Computed values

We ran ωB97M-V/SMD//B3LYP-D4 on the third intermediate in the aqueous cleavage of the Si-O bond of Si(OH)F2-OSiH3 (a cluster model of SiO2) by water (helped by HF) (3 further explicit waters, etchant at 1 mol/L, associative path; at this point: adduct) and found that its Wiberg bond index (WBI) for the Si-O bond to the departing group is 0.38, its IAO atomic charge at the Si centre is 1.98 e and its intrinsic atomic orbital (IAO) charge of the departing oxygen is -0.86 e.
We ran ωB97M-V//r2SCAN+rVV10 on CO on chlorinated r-TiO2(110) with terminal and bridging Cl densities of 2.6 and 2.6 nm⁻² (adsorbed without dissociation, 0.87/nm²) (remark: not checked against measurements; depends on the slab's thickness) and found that its E_slab+ads − E_slab − E_ads,free is -0.57 eV.
We ran LDA on polar orthorhombic (Pca21) ZrO2 with Ge on 9.38% of the cation sites (stress-free, one quasi-random Zr29Ge3O64 cell, single domain, axis 1 the long one and 3 along the polarization as counted from fluorite) (remark: not checked against measurements) and found that its 33 component of the piezoelectric stress tensor e is -2.14 C m⁻², its 31 component of the piezoelectric stress tensor e is -1.32 C m⁻², its 32 component of the piezoelectric stress tensor e is -2.14 C m⁻², its 15 component of the piezoelectric stress tensor e is -0.26 C m⁻² and its 24 component of the piezoelectric stress tensor e is 1.41 C m⁻².
When Si-Si bond cleavage in SiH2(OH)-Si(SiH3)3 (a cluster model of silicon) by F⁻ in aqueous solution (3 additional explicit H₂O, etchant at 1 mol L⁻¹, associative reaction path) is calculated with ωB97M-V/C-PCM//B3LYP-D4 (remark: this method missed its lab check), the G(product complex) − G(separated reactants) at 25 °C is -54.5 kJ/mol.
We ran B2GP-PLYP-D3(BJ)//ωB97X-D3(BJ) on the gas-phase ion-pair formation e⁻ + C2F3Br → C2F3⁺ + Br⁻ + e⁻ (parent molecule: bromotrifluoroethylene) (remark: not checked against measurements; a ground state's spin is unsure) and found that its thermodynamic energy threshold E_thr at 0 K is 10.15 eV.
When an O atom (neighbours In at 2.10 Å (which has 6 O), In at 2.15 Å (5 O), In at 2.27 Å (6 O), In at 2.28 Å (5 O); 2.4 Å from the defect) at interstitial H (charge -1; as H on metal; nearest metals In at 1.8 Å, In at 2.0 Å, Ga at 2.1 Å, In at 2.6 Å and In at 3.5 Å) in amorphous phase of In-Ga-Zn-O with 4:2:3 cation stoichiometry is calculated with HSE06 ΔSCF on r2SCAN geometries (remark: not checked against measurements; a learned potential made the glass; usually not the lowest form at this charge; without the cell's charged background, about 0.2 eV higher per unit of positive charge), the O 1s core-level binding energy shift relative to the O average in the defect-free film is -0.52 eV.
We ran ωB97M-V/SMD//B3LYP-D4 with no outer waters on [Ir(OH)3(H2O)3]+ in water (octahedral, spin multiplicity 2) and found that its HOMO energy level (E_HOMO) is -9.406 eV, its LUMO energy level (E_LUMO, potentially a diffuse state) is -1.426 eV, its solvation free energy (continuum model) is -395.5 kJ/mol and its dipole moment relative to the centre of mass is 7.42 D.
We ran ωB97M-V//ωB97X-D3(BJ) on the gas-phase DEA reaction SeCl(NH2) + e⁻ → Se(NH2) + Cl⁻ (remark: not checked against measurements) and found that its thermodynamic energy threshold E_thr at 0 K is -1.03 eV.
We ran HSE06 on r2SCAN geometries on a Zn atom (bonded to 5 O and 1 H; to 5 O without the defect; 1.86 Å from the defect) at interstitial H (charge -1; as H on metal; nearest metals Zn at 1.7 Å, Zn at 1.9 Å, In at 2.2 Å, Zn at 2.7 Å and Ga at 3.5 Å) in amorphous In-Ga-Zn oxide (In:Ga:Zn = 1:1:2) (remark: such values missed their lab check; a learned potential made the glass; usually not the lowest form at this charge) and found that its ⁶⁷Zn quadrupolar coupling constant C_Q is 21.9 MHz.
When Cr on Hf's site in monoclinic HfO2 (space group P21/c) (charge -2, spin 2, about C1 symmetry, nucleus: O with 3 Hf at 2.05 to 2.13 Å, 3.31 Å from the atom with the most spin) is calculated with HSE06, the ¹⁷O HFC principal value Aii (lowest in magnitude) is -0.64 MHz, the intermediate-magnitude principal value of the ¹⁷O hyperfine tensor is -0.66 MHz, the ¹⁷O HFC principal value Aii (greatest in magnitude) is -2.21 MHz and the core-polarization contribution to the ¹⁷O isotropic hyperfine coupling constant is 0.20 MHz.
We ran optB88-vdW//rev-vdW-DF2 on surface-bound AlCl2F on aluminum-terminated Al3Ti(110) (remark: the same calculation in rev-vdW-DF2 missed its lab check on binding energies) and found that its harmonic Gibbs free energy of adsorption at 10 Pa and 200 °C is -0.83 eV, its harmonic Gibbs free energy of adsorption at 10 Pa and 300 °C is -0.57 eV and its harmonic Gibbs free energy of adsorption at 10 Pa and 400 °C is -0.31 eV.
We ran r2SCAN+rVV10 on K single atom on a free-standing 1H-WSe2 monolayer with a single O-for-Se substitution in the top Se layer (initial adsorption site, atom arriving from below) (remark: the spin state depends on the k-mesh) and found that its site-projected moment of K (Hirshfeld scheme) is 0.00 Bohr magnetons and its net spin moment is 1 Bohr magnetons.
When the S_N defect in zinc-blende boron nitride (most stable geometry for each charge state) is calculated with HSE06 (remark: not checked against measurements), the elastic dipole P at charge +1, Fermi level at the valence band maximum, with Pij = P δij (positive for expansion of the host) is 23.1 eV.
We ran LAK on r2SCAN geometries on a Ga atom (bonded to 4 O; 3.96 Å from the defect) at an O vacancy (charge 0; the missing O was bonded to 1 In, 2 Ga and 1 Zn; nearest metals In at 1.2 Å, Ga at 1.7 Å, Ga at 2.3 Å, Zn at 2.6 Å and In at 3.6 Å) in amorphous InGaZnO4 (cooled at 270 K/ps) (remark: such values missed their lab check; a learned potential made the glass) and found that its ⁷¹Ga quadrupolar coupling constant C_Q is 12.6 MHz.
When the Al_i defect in rhombohedral molybdenum disulphide is calculated with DD-RSH-CAM (remark: a charge may not be stable; a lower state may be missing; a less sure level; this method missed its lab check), the (3+/2+) defect level above the top of the valence band is 0.13 eV and the (3+/2+) defect level below the bottom of the conduction band is 1.25 eV.
When Al at the fcc Cu Σ27(115)[1-10] symmetric tilt grain boundary (one solute per 1.00 nm² of GB, occupying the Cu site that is most compressed) is calculated with r²SCAN (remark: this method missed its lab check), the segregation energy ΔE_seg from a bulk Cu substitutional site (negative if bound) is 0.09 eV.
We ran HSE06 on r2SCAN geometries on an In atom (bonded to 6 O; 3.22 Å from the defect) at interstitial H (charge -1; as H on metal; nearest metals Zn at 1.6 Å, In at 2.3 Å, In at 2.5 Å, Zn at 2.8 Å and In at 3.1 Å) in amorphous In-Zn oxide (In:Zn = 1:2) (remark: such values missed their lab check, which had only other elements; a learned potential made the glass; the structure isn't a minimum in HSE06; usually not the lowest form at this charge; includes a lasting rearrangement of the glass) and found that its quadrupole coupling constant C_Q of ¹¹⁵In is 223 MHz.
We ran r2SCAN+rVV10 on SiMe3(OMe) adsorbed on bare α-MoO3(010) (adsorbed without dissociation, 0.77/nm²) (remark: at best metastable, as a reacted form is lower in r2SCAN+rVV10) and found that its sum of the net atomic Bader charges over the adsorbate is 0.05 e and its shift in the local vacuum level above the surface upon adsorption is -0.39 eV.
We ran r²SCAN on an O atom (bonded to 4 In; 3.29 Å from the defect) at an O vacancy holding one H (charge -1; as H on metal; the missing O was bonded to 3 In and 1 Ga; nearest metals In at 1.8 Å, In at 2.4 Å, Ga at 2.6 Å, In at 3.5 Å and In at 3.6 Å) in amorphous phase of In-Ga-Zn-O with 2:1:1 cation stoichiometry (remark: such values missed their lab check; a learned potential made the glass; it may ionize in a larger cell; metals trap two of the electrons, and in HSE06 such forms are almost never as stable as charge +1; includes a lasting rearrangement of the glass) and found that its nuclear quadrupole coupling constant C_Q of ¹⁷O is 1.57 MHz and its ηQ is 0.38.
When the surface reaction Mo(NH2)Br(ads) + H(ads) → Mo(NH2)(ads) + HBr(ads) on Mo/N-terminated β-Mo2N(001) is calculated with harmonic transition-state theory on rev-vdW-DF2 (remark: this method missed its lab check on barriers; the program warned about an electronic state; the saddle is only one stage's, and another may be higher; DFT didn't follow the whole path), the log10(kf/s⁻¹) at 200 °C, per site at unit coverages is -14.8, the log10(kf/s⁻¹) at 300 °C, per site at unit coverages is -9.7 and the log10(kf/s⁻¹) at 400 °C, per site at unit coverages is -6.3.
We ran optB88-vdW//rev-vdW-DF2 on the reaction 2 AlH3(N(CH3)3)(g) + Rh(CH2CHCH2)(CO)2(g) → RhAl(s) + AlH2(CH2CHCH2)(g) + 2 N(CH3)3(g) + 2 CO(g) + 2 H2(g) (remark: this method missed its lab check, putting depositions too far uphill) and found that its electronic contribution to the reaction energy is 0.04 eV, its Gibbs reaction energy at 200 °C, all gases at 1 bar each is -2.69 eV, its Gibbs reaction energy at 300 °C, all gases at 1 bar each is -3.20 eV and its Gibbs reaction energy at 400 °C, all gases at 1 bar each is -3.72 eV.
We ran rev-vdW-DF2 on r2SCAN+rVV10 geometries on one CO molecule in amorphous SiO2 with one OH group to six Si (modelled as Si36O75H6) (at one cell's lowest site, centred 3 Å from the nearest atom of the undisturbed glass, closest contact O to O 3.06 Å) (remark: not checked against measurements; the glass is a bond-switching model) and found that its solution energy (relative to the free gas, negative if bound) is -0.26 eV.
We ran r2SCAN+rVV10 on Ta_6 on single-layer WS2 (most stable structure located, not reacted with the substrate) (remark: this method missed its lab check; rests on an intact structure that is metastable against reacting with the surface; the program warned about an electronic state) and found that its energy released per atom when isolated adatoms aggregate into the cluster (positive if exothermic) is 3.23 eV, its single-atom removal energy, referenced to an isolated adatom on the surface is 4.82 eV, its energy per metal atom referenced to the bulk phase of the metal is 2.73 eV, its cluster binding energy per atom with respect to atoms in vacuum (> 0 if bound) is 5.58 eV and its E_frag (3 + 3 atoms, fragments adsorbed) is 5.21 eV.
When adsorbed CCHCHCHCH(C)O on Ru(10-15) is calculated with rev-vdW-DF2, the Bader net charge Q_ads is -1.54 e, the work function shift on adsorption at 1 adsorbate per 1.35 nm² is -0.24 eV and the harmonic ν_max of the adsorbate is 3028 cm⁻¹.